{"formula": "reaction 1/3 AlH3(N(CH3)3)(g) + 1/4 [CuCl]4(g) → Cu(s) + 1/3 AlCl3(g) + 1/3 N(CH3)3(g) + 1/2 H2(g)", "xc": "ωB97M-V with measured sublimation enthalpies", "remark": "this method missed its lab check", "enthalpy change of the reaction at 298 K [eV]": -0.97}